Crystal  Space group  System  Method  Result
C54 TiGe₂  -  -  r2SCAN  mean density of states in a window of roughly ±0.4 eV centred on EF 0.350 states/eV per atom
C11b WSi₂  -  As atom occupying a Si lattice site, 1-in-18 replacement  LDA  mean density of states in a window of roughly ±0.4 eV centred on EF 0.164 states/eV per atom
W3Pd3SiGe2  P-6  -  r2SCAN  mean density of states in a window of roughly ±0.4 eV centred on EF 0.557 states/eV per atom
hexagonal TaNb₂V₃N₆  P-6m2  C atom occupying a N lattice site (next to 3 Nb and 3 Ta), 16.7% C doping  RPBE  mean density of states in a window of roughly ±0.4 eV centred on EF 0.334 states/eV per atom
Ca3VCAs2  P-6m2  Sb substituting for V, 1 in 4  PBEsol  mean density of states in a window of roughly ±0.4 eV centred on EF 0.549 states/eV per atom; spin polarization around the Fermi energy 14.85 %; net μ_spin per cell 5.541 μB; largest on-site spin moment 1.488 μB
trigonal VMo₃N₄  P-3m1  neutral missing N atom (next to 3 Mo and 3 V), 32-atom supercell  vdW-DF  mean density of states in a window of roughly ±0.4 eV centred on EF 0.478 states/eV per atom
orthorhombic Zn₂C  Pnnm  Pt atom occupying a Zn lattice site, 1-in-16 replacement  AM05  mean density of states in a window of roughly ±0.4 eV centred on EF 0.148 states/eV per atom
trigonal TaNbVN₃  P3m1  O atom occupying a N lattice site (next to 3 Nb and 3 V), 16.7% O doping  PBE  mean density of states in a window of roughly ±0.4 eV centred on EF 0.275 states/eV per atom; spin polarization around the Fermi energy 32.24 %; net μ_spin per cell 0.632 μB; largest on-site spin moment 0.548 μB